Q: What does rev-vdW-DF2 give for the bond scission of adsorbed MoHCl3 that gives MoCl3* and H* on molybdenum (110) (remark: this method missed its lab check; further bonds break past the saddle)?
A: The transition-state energy relative to the adsorbed reactant is 0.64 eV.

Q: What does rev-vdW-DF2 give for the reaction Al(Me-amd)* → Al* + Me-amd* on Ru(10-11) (Me-amd: N,N'-dimethylacetamidinate) (remark: this method missed its lab check)?
A: The transition-state energy relative to the adsorbed reactant is 0.79 eV.